DFT results

LiGaAl2As2Se2 (P-4m2) (light: 520, lifetime: 1, gap: HSE06, bands: semilocal) was studied in a photovoltaic cell's simulation (drift-diffusion, with HSE06's gap and AMSET on r²SCAN's bands), where its laser power converter efficiency at a wavelength of 520 nm equals 54.6 %, its Voc under 520 nm laser irradiation equals 1.79 V, its short-circuit current density Jsc normalized to laser irradiance at 520 nm equals 394 mA/W and its J–V curve fill factor at a laser wavelength of 520 nm equals 77 %.
Within a photovoltaic cell's simulation (drift-diffusion, with HSE06's gap and AMSET on r²SCAN's bands), Te2S4 (C2/m) (light: 520, lifetime: 1, gap: HSE06, bands: semilocal) is found to have a laser power converter efficiency at a wavelength of 520 nm of 40.2 %, a Voc under 520 nm laser irradiation of 1.46 V, a short-circuit current density Jsc normalized to laser irradiance at 520 nm of 363 mA/W and a J–V curve fill factor at a laser wavelength of 520 nm of 76 %.
Bi2Mg9Te6 (I2_13) (light: 520, lifetime: 1, gap: HSE06, bands: semilocal) was studied in a photovoltaic cell's simulation (drift-diffusion, with HSE06's gap and AMSET on r²SCAN's bands), where its laser power converter efficiency at a wavelength of 520 nm equals 47.6 %, its Voc under 520 nm laser irradiation equals 1.34 V, its short-circuit current density Jsc normalized to laser irradiance at 520 nm equals 416 mA/W and its J–V curve fill factor at a laser wavelength of 520 nm equals 85 %.
zinc gallium selenide (ZnGa2Se4) (P-42c) (light: 520, lifetime: 1, gap: HSE06, bands: semilocal) was studied in a photovoltaic cell's simulation (drift-diffusion, with HSE06's gap and AMSET on r²SCAN's bands), where its laser power converter efficiency at a wavelength of 520 nm equals 57.9 %, its Voc under 520 nm laser irradiation equals 1.68 V, its short-circuit current density Jsc normalized to laser irradiance at 520 nm equals 412 mA/W and its J–V curve fill factor at a laser wavelength of 520 nm equals 83 %.